## Sr<sub>2</sub>Pt<sub>3</sub>Zn<sub>6</sub> in #189, (10-10) surface plane, 6.7-Å-thick slab
r2SCAN+SOC results
remark: doubtful: it includes the strain energy of another functional's geometry
surface energy γ: 0.97 J/m²

## SrInAlTe<sub>4</sub> in #125, (100) surface plane, 8.2-Å-thick slab
GGA-PBEsol results
surface energy γ: 0.23 J/m²